- bare CoSi2(111), ending in a Si-Co-Si trilayer, surface Si atom (bonded to 3 Co and 2 Si, and to Cl of the adsorbate; level with the adsorbate-free surface's top heavy atom; one of 2 alike) beside reacted SiCl4 (split into Cl2Si (on Co) and 2 × Cl (on Co and Si)), coverage 0.91 per nm²: r2SCAN ΔSCF on r2SCAN+rVV10 geometries (remark: its lab check passed, but had no case like this; other products may be lower) binding energy E_b of the silicon 2p3/2 level with respect to the Fermi energy after calibration to one experimental line 99.68 eV, binding energy offset of the silicon 2p3/2 photoemission peak from the substrate's own peak 0.29 eV, Si 2p3/2 initial-state shift vs. the substrate line 0.36 eV, ΔBE_final(Si 2p3/2) vs. substrate peak -0.07 eV